DFT results

crystal  symmetry  system  theory  result
Ru  P6_3/mmc  adsorbed atomic I on the (0001) surface, non-reconstructed (01-19) vicinal with terraces of mean width 10.5 Å bounded alternately by A and B steps, I decorating the close-packed A step (square-faceted riser) at a line density of 1 per 8.1 Å, hcp hollow site with 2 step-edge and 1 terrace Ru neighbors  GGA-PBEsol  height relative to the unrelaxed step edge 2.09 Å; Δx from the unrelaxed step edge (+x towards the lower terrace) -0.65 Å; shortest iodine-ruthenium distance 2.68 Å
Mo  Im-3m  solute Zn on the (110) surface, substitutional Zn on a top-layer Mo site at the step foot of unreconstructed vicinal (5 4 -1), 11.5 Å wide terraces, one Zn every 8.1 Å along the [1-11] step direction  GGA-PBEsol  height relative to the unrelaxed step edge -2.06 Å; Δx from the unrelaxed step edge (+x towards the lower terrace) 1.43 Å; shortest zinc-molybdenum distance 2.71 Å
Ir  Fm-3m  solute Mo on the (111) surface, vicinal (332) face without reconstruction, 12.5 Å terraces separated by close-packed B ledges (triangular microfacets), one ledge-attached Mo adatom per 8.1 Å of ledge  GGA-PBEsol  height relative to the unrelaxed step edge -0.15 Å; Δx from the unrelaxed step edge (+x towards the lower terrace) 2.13 Å; shortest molybdenum-iridium distance 2.49 Å
AlNi  Pm-3m  adsorbed atomic O on the (110) surface, unreconstructed, with the step along [1-11], on the vicinal (5 4 -1) surface with terraces 10.5 Å wide, one O per 9.9 Å of step, with O at the step, bonded to 1 Al of the terrace, 1 Ni of the step's edge and 1 Ni of the terrace  GGA-PBEsol  height relative to the unrelaxed step edge 1.09 Å; Δx from the unrelaxed step edge (+x towards the lower terrace) -1.65 Å; shortest oxygen-aluminum distance 1.76 Å
Cu  Fm-3m  solute Mg on the (111) surface, unreconstructed, with the B step (close-packed, with a triangular microfacet), on the vicinal (332) surface with terraces 11.7 Å wide, one Mg per 7.6 Å of step, with Mg attached to the step as an adatom  GGA-PBEsol  height relative to the unrelaxed step edge 0.04 Å; Δx from the unrelaxed step edge (+x towards the lower terrace) 2.30 Å; shortest magnesium-copper distance 2.59 Å